Calculated properties

Q: What does r2SCAN+rVV10 give for a bilayer of α-In2Se3-type Ga2Te3 (fourfold side down) on α-In2Se3-type Ga2Te3 (fourfold side up) in AcBbA CbBaC stacking (sites lettered from the bottom, anions in capitals) (remark: not checked against measurements; a layer's own planes slip at some shifts, so it may keep its form only by symmetry)?
A: The energy relative to AcBbA BaAcB stacking is -2.62 meV per unit cell, the interlayer distance between facing atomic planes is 3.497 Å, the ω_shear (rigid layers) is 11.2 cm^-1 and the layer-breathing mode (LBM) frequency for rigid layers is 17.8 cm^-1.

Q: What does r2SCAN+rVV10 give for Pt(MeCp)Me3 adsorbed on aminated monoclinic HfO2(001), with 3.8 bridging NH2 and 3.8 bridging OH per nm² (coverage 0.95 per nm², intact) (remark: the surface is metastable, as it has a lower form)?
A: The E_def(surface) is 0.01 eV, the energy cost of distorting the adsorbate from its free geometry to its adsorbed geometry is 0.05 eV, the interaction term of the adsorption energy, with adsorbate and surface in their deformed geometries is -0.75 eV and the non-local van der Waals contribution to the adsorption energy is -0.53 eV.